1. SrPdSb [No. 187], +3% uniaxial strain along [1-100], other dimensions held: DFT (PBEsol) density of states within about 0.2 eV of the Fermi energy 0.522 states/eV per atom, Fermi velocity averaged over the Fermi surface 5.714 10⁵ m/s, axial stress under uniaxial loading (tensile positive) 3.722 GPa
2. Be5Zr [P6/mmm]: LDA+SOC density of states within about 0.2 eV of the Fermi energy 0.291 states/eV per atom
3. FeNiAl2 [No. 123]: TPSS density of states within about 0.2 eV of the Fermi energy 0.514 states/eV per atom, Fermi velocity averaged over the Fermi surface 3.250 10⁵ m/s
4. Hf2CS [No. 160]: DFT (r2SCAN) density of states within about 0.2 eV of the Fermi energy 0.103 states/eV per atom, isotropically averaged Drude plasma energy 1.588 eV, free-carrier plasma energy in the ab plane 1.729 eV, orientationally averaged ρλ figure of merit 88.49 10⁻¹⁶ Ω m², bulk resistivity × MFP, basal plane 74.94 10⁻¹⁶ Ω m², total energy with respect to the P63/mmc structure 19.21 meV per atom